Simulation summary

PBEsol run on Ti3Sr4O10 [I4/mmm], -1.6% axial strain in the [100] direction finished: V/N = 12.4 Å3/atom